DFT results

* BaYCuTe₃ (space group Cmcm): hybrid DFT (HSE06) computed electronic band gap 1.24 eV